Computed values

| compound | system | method | remark | IR intensity per cell with the field normal to the surface [km/mol] |
|---|---|---|---|---|
| (101) surface of α-cristobalite SiO₂ with 4.9 Q³ silanols/nm² | band of the O-H stretch of OH bonded to Hf (the 2nd highest in wavenumber of 3 such; one mode per cell) at the reacting site before the step Hf-O-H* + Ti(OMe)4 → Hf-O-Ti(OMe)3* + MeOH (earlier: HfCl4 binds at O-H and loses Cl as HCl, then H2O replaces the grafted group's Cl with OH, releasing HCl (three times)), 1.6 nm² cell | DFT-PBEsol | not checked against measurements | 1.2 |